Simulation summary

Task: estimate the a constant relaxation time in r2SCAN with spin-orbit coupling result for Hf5Ir2Cu3AlSn4 [P1] (temperature: 300).
Answer: Seebeck coefficient α (no doping, 300 K) -205 μV/K